Simulation summary

compound, space group, case, functional, result
GaAl2P3, Cc, -1% [100] uniaxial strain, DFT-r2SCAN, "hole mass (harmonic mean over directions) 0.346 m_e; energy relative to the unstrained cell 0.933 meV/atom; uniaxial stress, positive in tension -1.418 GPa"
MgNi2Ga, P4/mmm, -, SOGGA, density of states within about 0.4 eV of the Fermi level 0.522 states/eV per atom